Calculated properties

transition-state theory on r2SCAN+rVV10 gives the reaction Ru(cymene)(chd) → Ru(cymene)* + chd (with further changes of bonds; Ru(cymene)(chd) = (1,3-cyclohexadiene)(p-cymene)ruthenium) on a-SiO2 slab with 4.1 surface OH per nm² (in-plane cell area 1.45 nm², pressure of the gas 10 Pa) (remark: this method missed its lab check on sticking probabilities; a lower path may exist; one patch of a glass that a learned potential made; other bonds change too; the adsorbed product is no minimum; the products lie above the transition state; the saddle may be that of another motion; the slab has a lower form; with estimated vibrations) a log10 of the net rate per site in s⁻¹, ignoring competing reactions (150 °C) of -10.8, a log10 of the net rate per site in s⁻¹, ignoring competing reactions (250 °C) of -8.9, a log10 of the net rate per site in s⁻¹, ignoring competing reactions (350 °C) of -7.7 and a log10 of the net rate per site in s⁻¹, ignoring competing reactions (450 °C) of -6.9.